Computed values

When the reaction Si-O + NH3 → Si-NH2 + H-O of one molecule with one Si-O bond in amorphous Si₂N₂O network (at one 1.63 Å bond picked for a low transition state, with the attacked Si bonded to 3 O and 1 N, and the leaving O to 2 Si at an angle of 120° to the bond, before the molecule comes) is calculated with r2SCAN+rVV10 (remark: a learned potential made the glass), the net Bader charge of the silicon atom under attack is 3.19 e and the Bader charge of the leaving oxygen is -1.62 e.
When the Σ33 (118)[1-10] symmetric tilt grain boundary in fcc Cu is calculated with LAK + Landauer transport (remark: the same calculation in r2SCAN missed its lab check; may include another fault beside the boundary; a lower structure may exist; may depend on the cell's size), the resistance-area product is 0.112 fΩ m², the mean electron reflection probability is 11.1 % and the Landauer conductance per unit area is 0.9942 ×10¹⁵ S/m².
When an ordered monolayer of the amine C6H7N (R-NH2 → RNH2*, R = phenyl) on adsorbate-free TiN(100) (molecules packed at 4.48 per nm², 2 to a cell) is calculated with rev-vdW-DF2, the number of adsorbate–surface bonds averaged over the molecules is 1 per molecule and the average length of the bonds between the molecule's nitrogen and surface titanium is 2.42 Å.
When the reaction O-H* + HfI4 → O-HfI3* + HI on a-HfO₂ slab with 6.7 surface OH per nm² (surface cell area 1.19 nm², p = 10 Pa) is calculated with transition-state theory on optB88-vdW//r2SCAN+rVV10 (remark: not checked against measurements; one patch of a glass that a learned potential made; with estimated vibrations), the E_A (Arrhenius) for volatile product desorption at 250 °C is 0.55 eV and the log10 of the first-order rate constant for desorption of the gaseous product in s⁻¹ at 250 °C is 10.2.
We ran PW6B95-D3(BJ)//ωB97X-D3(BJ) on gas-phase abstraction from Zn(CH₃)₂ by atomic hydrogen to form Zn(CH₂)(CH₃) and H₂ and found that its Δ_rH(298 K) is -12.3 kJ/mol.
When the (Ge_Si–V_C) defect complex in 4H-SiC (4H polytype, charge -1, spin 1/2, on the hexagonal site of C and the hexagonal site of Si, about C1 symmetry, nucleus: Si with 3 C at 1.89 to 2.00 Å and 1 Si at 2.56 Å, 3.07 Å from the atom with the most spin) is calculated with DD-PBE0 on HSE06 geometries (remark: the isotropic part lacks core polarization), the ²⁹Si Fermi contact term is -44.4 MHz and the ²⁹Si dipolar hyperfine coupling T (A∥ = a_iso + 2T) is -4.82 MHz.
When Ti_Hf in ordered Hf₀.₅Zr₀.₅O₂ (space group Pc) (polar orthorhombic phase, Hf and Zr in alternate (001) planes, charge +2, spin 1, about C1 symmetry, nucleus: Zr with 7 O at 2.10 to 2.23 Å, 2.19 Å from the atom with the most spin) is calculated with DD-PBE0 on HSE06 geometries (remark: hardly checked against measurements for such a metal; a lower, rearranged state exists; the isotropic part lacks core polarization), the anisotropic component (A∥ − A_iso)/2 of the ⁹¹Zr hyperfine tensor is 0.25 MHz.
We ran r2SCAN on an O atom (bonded to 2 In and 2 Ga; 3.89 Å from the defect) at interstitial H (charge +1; as a hydroxyl; nearest metals In at 2.6 Å, Ga at 2.6 Å, In at 2.7 Å, Ga at 2.8 Å and In at 2.8 Å) in amorphous In-Ga-Zn oxide (In:Ga:Zn = 2:1:1) (remark: not checked against measurements; a learned potential made the glass; without the cell's charged background, about 0.2 eV higher per unit of positive charge; with the core hole its sign may differ) and found that its initial-state ΔBE(O 1s) vs. the O mean in the defect-free film is 0.40 eV and its ΔE_B(O 1s, initial state) with respect to the same site in the defect-free cell is 0.12 eV.
When wurtzite GaN co-doped with Be (8.33% of cation sites) and Sn (8.33% of cation sites) (relaxed lattice parameters and positions (zero stress), one Ga₄₀Be₄Sn₄N₄₈ SQS, no configurational averaging) is calculated with r2SCAN+rVV10, the mean Ga charge state from Bader partitioning, positive for electron loss is 1.66 e, the mean Be charge state from Bader partitioning, positive for electron loss is 1.73 e, the mean Sn charge state from Bader partitioning, positive for electron loss is 2.04 e and the mean N charge state from Bader partitioning, positive for electron loss is -1.70 e.
When oxygen vacancy near the a-HfO₂/a-InGaZnO₄ interface (0.5 Å into the amorphous InGaZnO4 from interface 2, total charge 0, reaction: the O vacancy + H2 → 2 H on its cations) is calculated with HSE06 (remark: one path at one site in one model; the H2 is bound to the site; not checked against measurements), the reverse activation energy is 0.71 eV.
We ran B2GP-PLYP-D3(BJ)//ωB97X-D3(BJ) on the gas-phase DI channel e⁻ + C₂H₅Br → 2e⁻ + C₂H₅⁺ + Br (parent molecule: bromoethane) (remark: this method's mean absolute error is over its lab check's limit) and found that its thermochemical threshold E_th(0 K) is 10.97 eV.
We ran CCSD(T)//ωB97X-D3(BJ) on the gas-phase ion-pair formation e⁻ + GeMeCl2 → GeMeCl⁺ + Cl⁻ + e⁻ (remark: not checked against measurements) and found that its thermochemical threshold E_th(0 K) is 7.90 eV.
When a Zn atom (bonded to 4 O; to 5 O without the defect; 3.96 Å from the defect) at an O vacancy holding one H (charge +1; as H on metal; the missing O was bonded to 1 In and 2 Ga; nearest metals Ga at 1.5 Å, Ga at 2.0 Å, In at 2.5 Å, In at 3.2 Å and Ga at 3.6 Å) in amorphous InGaZnO₄ quenched at 3 K/ps is calculated with LAK on r2SCAN geometries (remark: such values missed their lab check; a learned potential made the glass; includes a lasting rearrangement of the glass), the C_Q(⁶⁷Zn) is -26.0 MHz.
When N trapped at a vacancy of Ti in TiAl₃ (space group I4/mmm) is calculated with PBEsol on rescaled r2SCAN geometries (remark: not checked against measurements), the log10 of the vacancy-to-host-atom ratio at which half of the nitrogen is trapped at 100 °C is -1.0, the log10 of the vacancy-to-host-atom ratio at which half of the nitrogen is trapped at 400 °C is -1.0 and the log10 of the vacancy-to-host-atom ratio at which half of the nitrogen is trapped at 800 °C is -1.0.
When the reaction Ir(EtCp)* + O* → Ir* + cyclo[C(CH2CH3)(O)CHCHCHCH]* on Ir(211) is calculated with harmonic transition-state theory on rev-vdW-DF2 (remark: this method missed its lab check on barriers; the saddle is only one stage's, and another may be higher; DFT didn't follow the whole path), the log10 of the forward rate constant in s⁻¹ at 200 °C, per site at unit coverages is -17.3, the log10 of the forward rate constant in s⁻¹ at 300 °C, per site at unit coverages is -12.2, the log10 of the forward rate constant in s⁻¹ at 400 °C, per site at unit coverages is -8.6 and the log₁₀(k_−1/s⁻¹), reverse step, per site with θ = 1 for each reacting adsorbate, T = 300 °C is -2.8.
We ran r2SCAN+rVV10 on the etch step (*Ge)(*GeH)(*Si)SiF + HF(g) + H2O(g) → (*GeH)(*Si)SiF2 + *GeH + H2O(g) (HF breaking the Si-Ge back bond, with H2O as the proton's relay) on hydrogen-passivated Si₀.₅Ge₀.₅(100)-2×1 surface with a single H bonded to every dimer atom (target Si bound before the step to F at 1.61 Å, another Si at 2.36 Å and two Ge neighbours at 2.39 and 2.46 Å, 2.39 Å bond severed, in-plane cell area 1.22 nm²) (remark: one random arrangement of the alloy) and found that its Δμ per cell along the outward normal (final minus initial surface, any gaseous product removed) is -0.10 e Å.
We ran PBEsol on antisite disorder in CuAl2 (space group I4/mcm) (long-range order parameter 0.74, where 1 is ordered and 0 random) and found that its calculated density is 4.43 g/cc and its volume change relative to the perfect crystal with the same number of lattice sites (uncertainty at least 0.5 percentage points) is 1.3 %.
When cyclo[C(C(CH₂)(CH₃))CHCHC(CH₃)CHCH]_ad → cyclo[C(C(CH₂)₂)CHCHC(CH₃)CHCH]_ad + H_ad on the (101̄5) surface of Ru is calculated with RPBE//rev-vdW-DF2 (remark: not checked against measurements), the energy of reaction with all species adsorbed separately is 0.07 eV.
We ran RPBE//rev-vdW-DF2 on the reaction CH3OH* → CH3O* + H* on Si-terminated MnP-type RhSi(011) (axes b < a < c) (remark: not checked against measurements) and found that its energy of reaction with all species adsorbed separately is -0.81 eV.
We ran ωB97M-V//ωB97X-D3(BJ) on gaseous RhCl(OH) (name: chloro(hydroxo)rhodium) (remark: not checked against measurements) and found that its vertical ionization potential is 10.04 eV, its adiabatic ionisation energy is 9.80 eV, its EA_vert is 2.45 eV, its adiabatic electron affinity is 2.62 eV and its vertical detachment energy of the anion is 2.80 eV.
When NbPd₂ (space group Immm) (r2SCAN-relaxed structure, a < b < c) is calculated with LAK + Boltzmann transport with a constant relaxation time (remark: the same calculation in r2SCAN missed its lab check on Hall coefficients for a constant mean free path; the mean Hall coefficient's sign depends on the scattering that is assumed; so anisotropic that a polycrystal's value can lie far from the mean), the low-field ordinary Hall constant at 295 K for a field applied along the a direction (positive if hole-like) is -0.487 ×10⁻¹⁰ m³/C, the ordinary Hall coefficient R_0 at 295 K in a weak field parallel to b (negative for electron-like carriers) is -1.37 ×10⁻¹⁰ m³/C, the normal Hall coefficient at 295 K in a weak magnetic field parallel to c (negative for n-type conduction) is 0.521 ×10⁻¹⁰ m³/C and the ordinary Hall coefficient R_0 in the weak-field limit at 295 K, averaged over directions (negative for electron-like carriers) is -0.446 ×10⁻¹⁰ m³/C.
When polar orthorhombic (Pca21) Hf0.5Zr0.5O2 with La on 6.25% of the cation sites and compensating vacancies on 1.56% of the O sites ((111) film at +2% biaxial strain, one quasi-random Hf15Zr15La2O63 cell, single domain, axis 1 the long one and 3 along the polarization as counted from fluorite) is calculated with r2SCAN+rVV10 (remark: not checked against measurements), the clamped-film piezoelectric coefficient d33,f along the film normal is -2.16 pm/V.
When a C atom (bonded to 3 H and Si; one of 3 alike) of intact adsorbed SiMe3Cl on clean c-TaN(100) with a distorted structure (at a coverage of 0.65/nm²) is calculated with r2SCAN+rVV10 (remark: the thin slab distorts; the surface is metastable, as it has a lower form; at best metastable, as a reacted form is lower), the internuclear distance of the carbon-hydrogen bond is 1.09 Å, the internuclear distance of the carbon-silicon bond is 1.86 Å and the z − z(top heavy atom of the adsorbate-free surface) is 4.9 Å.
We ran r2SCAN ΔSCF on HSE06 geometries on a Si atom (bonded to 1 H at 1.48 Å and 3 Si at 2.34 to 2.35 Å; 0.7 Å into the Si0.75Ge0.25 from the interface) in a stack of SiO₂/Si₀.₇₅Ge₀.₂₅(110) strained to Si (remark: atoms' shifts narrowly missed their lab check; one small model of the interface; the frozen core made Si's shifts 12% too large in test molecules) and found that its Si 2p core-electron binding energy shift (ΔCEBE), with the Si₀.₇₅Ge₀.₂₅ interior average set to zero is -0.17 eV.